DFT results

Ba3CaBi2O9 in P-3m1, (10-10) surface, ending in half a plane of O over BaBiO, 2 O and BaCaO, from the bulk band edges by r²SCAN -> ionisation energy 5.28 eV
(001) AlCa3P3 surface in Pnma, terminated by a half-occupied layer of Ca, with Ca beneath, from the bulk band edges by HSE06 -> ionisation energy 2.77 eV
(10-14) rhombohedral AgBiSe2 surface, AgBiSe2-terminated, with AgBiSe2 beneath, from the bulk band edges by HSE06 -> ionisation energy 4.72 eV
(11-20) Br9Cs3Y2 surface in R-3c, terminated by 2 Br, with 2 Cs beneath, from the bulk band edges by HSE06 -> ionisation energy 6.74 eV
(001) AgRb2S4V surface in Fddd, Rb-terminated, with 2 S beneath, from the bulk band edges by r2SCAN+rVV10 -> ionisation energy 4.64 eV
(011) BaCoO5Sm2 surface in Immm, terminated by a half-occupied layer of Ba, with O beneath, from the bulk band edges by HSE06 (remark: 4f levels left out) -> ionisation energy 3.25 eV
(010) Mn2O5Sr2 surface in Pbam, O-terminated, with Sr beneath, from the bulk band edges by r2SCAN+U -> ionisation energy 5.32 eV
(001) Co2Na7O6Rb surface in C2/m, terminated by a half-occupied layer of Rb, with NaO beneath, from the bulk band edges by HSE06 -> ionisation energy 2.80 eV
(11-20) BaGeO9Si3 surface in P-6c2, terminated by a half-occupied layer of Si2O6, with Si beneath, from the bulk band edges by r²SCAN -> ionisation energy 8.49 eV
(011) MgNb2O4 surface in Pbcm, terminated by 2 O, with MgNb beneath, from the bulk band edges by HSE06 -> ionisation energy 4.71 eV
(10-11) CaMnO6Sr3 surface in R-3c, Sr-terminated, with O beneath, from the bulk band edges by HSE06 -> ionisation energy 5.34 eV
Mg3ZnTe4 in P-43m, (100) surface, ending in half a plane of Mg over 2 Te, from the bulk band edges by HSE06 -> ionisation energy 7.21 eV